crystal	system	functional	remark	result
surface reaction RhCl2_ads → RhCl_ads + Cl_ads on Rh(211) with 3.7 × 10¹⁴ cm⁻² of preadsorbed Cl	1.07 nm² cell	harmonic transition-state theory on optB88-vdW//rev-vdW-DF2	the same calculation in rev-vdW-DF2 missed its lab check on clean surfaces' barriers	decadic logarithm of the forward rate coefficient in s⁻¹ at 200 °C 9.0; decadic logarithm of the forward rate coefficient in s⁻¹ at 300 °C 9.6; decadic logarithm of the forward rate coefficient in s⁻¹ at 400 °C 10.1; log10 k_b (s⁻¹ per site, unit coverages) at 300 °C 10.0
reaction hfac* + HI* → Hhfac* + I* on Ir(111)	Hhfac: hexafluoroacetylacetone (enol), hfac: hexafluoroacetylacetonate	harmonic transition-state theory on rev-vdW-DF2	this method missed its lab check on barriers	lg(k_f/s⁻¹) at 200 °C, site-normalised, unit coverages 11.8; lg(k_f/s⁻¹) at 300 °C, site-normalised, unit coverages 11.8; lg(k_f/s⁻¹) at 400 °C, site-normalised, unit coverages 11.8; log10 k_b (s⁻¹ per site, unit coverages) at 300 °C -1.6
reaction Ru(CH2CHCHCH2)(PhEt)* → Ru(CH2CHCHCH2)* + PhEt* on Ru(10-11)	PhEt: ethylbenzene	harmonic transition-state theory on r²SCAN+rVV10//rev-vdW-DF2	the same calculation in rev-vdW-DF2 missed its lab check on barriers; the barrier may be too low, as DFT didn't follow the whole path; the barrier may be far too high, as the path may not begin at the reactant's lowest pose	decadic logarithm of the forward rate coefficient in s⁻¹ at 200 °C 7.3; decadic logarithm of the forward rate coefficient in s⁻¹ at 300 °C 8.2; decadic logarithm of the forward rate coefficient in s⁻¹ at 400 °C 8.9; log10 k_b (s⁻¹ per site, unit coverages) at 300 °C 4.8; common logarithm of the reaction probability per molecule striking the surface from the gas at 300 °C 0.0
reaction Mo(CH2CHCH2)Cp(CO)2* + O* → Mo(cyclo[CCHCHCHCH])(CH2CHCH2)(CO)2* + OH* on Mo(110)	-	harmonic transition-state theory on RPBE//rev-vdW-DF2	-	lg(k_f/s⁻¹) at 200 °C, site-normalised, unit coverages -6.8; lg(k_f/s⁻¹) at 300 °C, site-normalised, unit coverages -3.5; lg(k_f/s⁻¹) at 400 °C, site-normalised, unit coverages -1.1; log10 k_b (s⁻¹ per site, unit coverages) at 300 °C -0.2
decomposition of adsorbed cyclo[CH2CH2CHCHCH] to adsorbed cyclopentadiene and an adsorbed hydrogen atom on the Al/Rh-terminated (110) face of RhAl	-	harmonic transition-state theory on rev-vdW-DF2	this method missed its lab check on barriers	decadic logarithm of the forward rate coefficient in s⁻¹ at 200 °C 7.0; decadic logarithm of the forward rate coefficient in s⁻¹ at 300 °C 8.1; decadic logarithm of the forward rate coefficient in s⁻¹ at 400 °C 8.9; log10 k_b (s⁻¹ per site, unit coverages) at 300 °C 3.9
HCO* → CH* + O* on the Si-terminated Mo3Si(110) surface	-	harmonic transition-state theory on r²SCAN+rVV10//rev-vdW-DF2	the same calculation in rev-vdW-DF2 missed its lab check on barriers	decadic logarithm of the forward rate coefficient in s⁻¹ at 200 °C 9.6; decadic logarithm of the forward rate coefficient in s⁻¹ at 300 °C 10.2; decadic logarithm of the forward rate coefficient in s⁻¹ at 400 °C 10.6; log10 k_b (s⁻¹ per site, unit coverages) at 300 °C 1.7
the reaction TiI3* → TiI2* + I* on Si-terminated C49-TiSi2(021) (axes a < c < b)	-	harmonic transition-state theory on r²SCAN+rVV10//rev-vdW-DF2	the same calculation in rev-vdW-DF2 missed its lab check on barriers	decadic logarithm of the forward rate coefficient in s⁻¹ at 200 °C 9.4; decadic logarithm of the forward rate coefficient in s⁻¹ at 300 °C 10.0; decadic logarithm of the forward rate coefficient in s⁻¹ at 400 °C 10.3; log10 k_b (s⁻¹ per site, unit coverages) at 300 °C 5.7
the reaction NiCp2* → Ni(Cp)* + (Cp)* on Ni/Si-terminated NiSi(111) precovered with 1.9 (Cp) per nm²	1.54 nm² cell	harmonic transition-state theory on r²SCAN+rVV10//rev-vdW-DF2	the same calculation in rev-vdW-DF2 missed its lab check on clean surfaces' barriers; DFT didn't follow the whole path; may be too fast, as any rise to the separated fragments isn't counted	decadic logarithm of the forward rate coefficient in s⁻¹ at 200 °C 1.9; decadic logarithm of the forward rate coefficient in s⁻¹ at 300 °C 3.9; decadic logarithm of the forward rate coefficient in s⁻¹ at 400 °C 5.2
HN(CH3)2* → N(CH3)2* + H* on the Si-terminated (10-11) surface of hexagonal MoSi2	-	harmonic transition-state theory on rev-vdW-DF2	this method missed its lab check on barriers	decadic logarithm of the forward rate coefficient in s⁻¹ at 200 °C 5.6; decadic logarithm of the forward rate coefficient in s⁻¹ at 300 °C 6.9; decadic logarithm of the forward rate coefficient in s⁻¹ at 400 °C 7.9; log10 k_b (s⁻¹ per site, unit coverages) at 300 °C 3.8; common logarithm of the reaction probability per molecule striking the surface from the gas at 300 °C -0.2
dissociation of adsorbed SiICH3 into adsorbed SiCH3 and an adsorbed I atom on Si-terminated PtSi(011) (axes b < a < c)	-	harmonic transition-state theory on r²SCAN+rVV10//rev-vdW-DF2	the same calculation in rev-vdW-DF2 missed its lab check on barriers	decadic logarithm of the forward rate coefficient in s⁻¹ at 200 °C 9.9; decadic logarithm of the forward rate coefficient in s⁻¹ at 300 °C 10.3; decadic logarithm of the forward rate coefficient in s⁻¹ at 400 °C 10.6; log10 k_b (s⁻¹ per site, unit coverages) at 300 °C 6.7
dissociation of adsorbed MoO2(NH)Cl2 into adsorbed MoO2(NH)Cl and Cl on Mo/N-terminated β-Mo2N(001)	-	harmonic transition-state theory on rev-vdW-DF2	this method missed its lab check on barriers	decadic logarithm of the forward rate coefficient in s⁻¹ at 200 °C 11.9; decadic logarithm of the forward rate coefficient in s⁻¹ at 300 °C 12.1; decadic logarithm of the forward rate coefficient in s⁻¹ at 400 °C 12.3
surface reaction CH3C(O)CHC(CH2)O_ads → CH3C(O)CHCCH2_ads + O_ads on Al3Sc(111), Al/Sc termination	-	harmonic transition-state theory on r²SCAN+rVV10//rev-vdW-DF2	the same calculation in rev-vdW-DF2 missed its lab check on barriers	decadic logarithm of the forward rate coefficient in s⁻¹ at 200 °C 8.1; decadic logarithm of the forward rate coefficient in s⁻¹ at 300 °C 8.8; decadic logarithm of the forward rate coefficient in s⁻¹ at 400 °C 9.2; log10 k_b (s⁻¹ per site, unit coverages) at 300 °C -4.7
AlClI3(ads) → AlI3(ads) + Cl(ads) on Al-terminated θ-phase CuAl2(001)	-	harmonic transition-state theory on optB88-vdW//rev-vdW-DF2	the same calculation in rev-vdW-DF2 missed its lab check on barriers; an adsorbate has partly split; no saddle was found on the path	decadic logarithm of the forward rate coefficient in s⁻¹ at 200 °C 13.0; decadic logarithm of the forward rate coefficient in s⁻¹ at 300 °C 13.1; decadic logarithm of the forward rate coefficient in s⁻¹ at 400 °C 13.1
Ti(NH3)* ⟶ Ti* + NH3* dissociation on the mixed N/Ti-terminated (100) facet of TiN	-	harmonic transition-state theory on RPBE//rev-vdW-DF2	-	decadic logarithm of the forward rate coefficient in s⁻¹ at 200 °C 5.2; decadic logarithm of the forward rate coefficient in s⁻¹ at 300 °C 6.5; decadic logarithm of the forward rate coefficient in s⁻¹ at 400 °C 7.4; log10 k_b (s⁻¹ per site, unit coverages) at 300 °C 10.9
the reaction Ta(CH3)4Cl* + H* → Ta(CH3)3Cl* + CH4* on Al-terminated Al3Ta(110)	-	harmonic transition-state theory on optB88-vdW//rev-vdW-DF2	the same calculation in rev-vdW-DF2 missed its lab check on barriers; a lower path, on which other bonds change too, may exist; a lower minimum lies just before the saddle	lg(k_f/s⁻¹) at 200 °C, site-normalised, unit coverages 6.6; lg(k_f/s⁻¹) at 300 °C, site-normalised, unit coverages 7.9; lg(k_f/s⁻¹) at 400 °C, site-normalised, unit coverages 8.7
the reaction (Cp)* → cyclo[CCHCHCHCH]* + H* on Si-terminated NiSi2(111)	-	harmonic transition-state theory on rev-vdW-DF2	this method missed its lab check on barriers	decadic logarithm of the forward rate coefficient in s⁻¹ at 200 °C -0.6; decadic logarithm of the forward rate coefficient in s⁻¹ at 300 °C 1.6; decadic logarithm of the forward rate coefficient in s⁻¹ at 400 °C 3.2; log10 k_b (s⁻¹ per site, unit coverages) at 300 °C 2.6